Simulation summary

According to PBEsol+D3(BJ), trigonal ordered Cs<sub>0.5</sub>K<sub>0.5</sub>AgTe [P-3m1] has a mean electron effective mass of 0.08 m_e.
According to DFT-PBEsol, cubic KRbNaInF<sub>6</sub> [F-43m] has a mean electron effective mass of 0.57 m_e.
According to DFT-r2SCAN, rhombohedral ScCuOS [R-3m] has a mean electron effective mass of 1.33 m_e.
According to DFT-PBEsol, orthorhombic Na<sub>3</sub>NbS<sub>2</sub>Se<sub>2</sub> [Fmm2] has a mean electron effective mass of 1.32 m_e.
According to SG4, orthorhombic Y<sub>2</sub>Si<sub>2</sub>CN<sub>6</sub> [Immm] has a mean electron effective mass of 0.83 m_e.
At the DFT-r2SCAN level, orthorhombic Ag<sub>2</sub>Bi<sub>2</sub>SeSF<sub>4</sub> [Amm2] shows a mean electron effective mass of 0.58 m_e.
According to DFT-r2SCAN, monoclinic Y<sub>2</sub>ScCu<sub>3</sub>O<sub>6</sub> [C2/m] (remark: doubtful) has a mean electron effective mass of 0.68 m_e.
At the HLE17 level, tetragonal AuBGeO<sub>4</sub> [I-4] shows a mean electron effective mass of 0.41 m_e.
At the rVV10 level, rhombohedral LiAgTeBr<sub>6</sub> [R3] (remark: doubtful) shows a mean electron effective mass of 0.92 m_e.
At the DFT (LDA) level, rhombohedral NaAlSe<sub>2</sub> [R3m] shows a mean electron effective mass of 0.40 m_e.
According to DFT (LDA), C2I4S2 [P21/c] has a mean electron effective mass of 0.55 m_e.
At the LMBJ level, monoclinic MgHg<sub>2</sub>Se<sub>2</sub>Te [Cm] shows a mean electron effective mass of 0.12 m_e.
According to rVV10, monoclinic InSbS<sub>4</sub> [C2/m] (remark: doubtful) has a mean electron effective mass of 0.25 m_e.
According to DFT-r2SCAN, MgPb4Se2Te3 [R3m] has a mean electron effective mass of 0.60 m_e.
At the r2SCAN+rVV10 level, monoclinic BaPbHgO<sub>2</sub>Br<sub>2</sub> [Cm] shows a mean electron effective mass of 0.77 m_e.
According to DFT-PBEsol, rhombohedral ZnSiN<sub>2</sub> [R-3m] has a mean electron effective mass of 0.43 m_e.